Computed values

With B2GP-PLYP-D3(BJ)//ωB97X-D3(BJ), we obtain for the gas-phase dissociative electron attachment e⁻ + SnF4(NHMe2) → SnF4⁻ + HNMe2 (remark: not checked against measurements) a thermochemical threshold energy at 0 K of -0.97 eV.

With B2GP-PLYP-D3(BJ)//ωB97X-D3(BJ), we obtain for the TiF3(NH3)⁺ + F + 2e⁻ channel in electron ionization of gaseous TiF4(NH3) (remark: not checked against measurements) a thermochemical threshold energy at 0 K of 12.60 eV.

Calculations on an O dangling bond (backed by one Si) with added H near the interface of SiO2 on the polar faces of 4H-SiC (d = 3.3 Å into a-SiO2 from interface 1, 4H-SiC(0001) Si face / a-SiO2) with HSE06 (remark: one site in one model; a lower structure may be missing; this method missed its lab check) yield a binding energy (positive if bound) relative to interstitial H 4.1 Å into the amorphous SiO2 (Fermi level at the VBM of 4H-SiC) of 2.77 eV, a binding energy (positive if bound) relative to interstitial H 4.1 Å into the amorphous SiO2 (Fermi level at mid-gap of 4H-SiC) of 3.86 eV and a binding energy (positive if bound) relative to interstitial H 4.1 Å into the amorphous SiO2 (Fermi level at the CBM of 4H-SiC) of 2.35 eV.

With HSE06 on r²SCAN geometries, we obtain for bulk Ge (Fd-3m) containing Ga_Ge defects at a site fraction of 1.56% (6.8×10²⁰ cm⁻³) (neutral dopants in a periodic supercell, undoped r2SCAN lattice parameters, without SOC, CBM taken at L) (remark: not checked against measurements) a Fermi level below the valence band edge of 0.321 eV and a Fermi level below the conduction band edge of 1.007 eV.